Calculated properties

HfNiSi4 (space group Amm2, #38), pressure: 4 GPa | PBE | cell length a: 3.645 Å | unit cell dimension b: 3.590 Å | c lattice constant: 12.96 Å | theoretical density: 6.845 g/cm³ | mean nearest-neighbour (NN) spacing: 2.482 Å | ⟨d⟩ from the Hf site to its 10 NNs: 2.756 Å